Within HSE06 on r²SCAN geometries, an H atom (neighbours Ga at 1.57 Å (which has 3 O); nearest O at 2.61 and 2.75 Å) at an O vacancy holding one H (charge -1; as H on metal; the missing O was bonded to 2 In and 1 Ga; nearest metals In at 1.9 Å, Ga at 1.9 Å, In at 2.1 Å, Zn at 3.9 Å and Zn at 3.9 Å) in amorphous InGaZnO4 with a low mass density of 5.53 g cm⁻³ (remark: such values missed their lab check, which had only other elements; a learned potential made the glass; metals trap two of the electrons, and in HSE06 such forms are almost never as stable as charge +1) is found to have a ²H quadrupolar coupling constant (C_Q) of 0.073 MHz and a η (EFG) of 0.07.